First-principles data

Calculations on ZnLiCsTe2 (I-4m2, tetragonal) with r²SCAN yield an energy of formation of -1.05 eV/atom.